Computed values

1. AlGaN₂(0001) with an IrGa overlayer: r2SCAN with HSE06 band edges (remark: this method failed its lab check) n-type barrier height 1.84 eV, p-type barrier height 2.35 eV
2. SiGe(110) with a LaGa₂ overlayer: r2SCAN with HSE06 band edges (remark: this method failed its lab check) n-type barrier height 0.64 eV, p-type barrier height 0.39 eV